Simulation summary

[r²SCAN with HSE06's shift] glassy As–Sb–Te–Se (15 at.% As, 40 at.% Sb, 12 at.% Te and 33 at.% Se) (remark: a learned potential made the glass; this method failed a lab check: Tauc gap, between like materials): calculated Tauc band gap = 0.765 eV
[r²SCAN with HSE06's shift] glassy Ge–As–Sb–S (44 at.% Ge, 20 at.% As, 6 at.% Sb and 30 at.% S) (remark: a learned potential made the glass; this method failed a lab check: Tauc gap, between like materials): calculated Tauc band gap = 0.554 eV
[r²SCAN with HSE06's shift] glassy As–Sb–Te (50 at.% As, 12 at.% Sb and 38 at.% Te) (remark: a learned potential made the glass; this method failed a lab check: Tauc gap, between like materials): calculated Tauc band gap = 0.624 eV
[r²SCAN with HSE06's shift] glassy Ga–Ge–Sb–Te (20 at.% Ga, 30 at.% Ge, 12 at.% Sb and 38 at.% Te) (remark: a learned potential made the glass; this method failed a lab check: Tauc gap, between like materials): calculated Tauc band gap = 0.636 eV
[r²SCAN with HSE06's shift] glassy GeGaZnWOx (Ge:Ga:Zn:W = 30:25:25:20) (remark: a learned potential made the glass): calculated Tauc band gap = 4.24 eV, refractive index at 633 nm = 1.845
[r²SCAN with HSE06's shift] glassy Si-B-O-N (cation ratio Si:B = 80:20, N/(N+O) = 0.7) (remark: a learned potential made the glass): calculated Tauc band gap = 4.62 eV, refractive index at 633 nm = 1.880
[r²SCAN with HSE06's shift] glassy Si-Al-Ca-O-N (cation ratio Si:Al:Ca = 50:33:17, N/(N+O) = 0.3) (remark: a learned potential made the glass): calculated Tauc band gap = 5.44 eV, refractive index at 633 nm = 1.726
[r²SCAN with HSE06's shift] glassy ZnGeWGaOx (Zn:Ge:W:Ga = 54:30:10:6) (remark: a learned potential made the glass): calculated Tauc band gap = 3.63 eV, refractive index at 633 nm = 1.890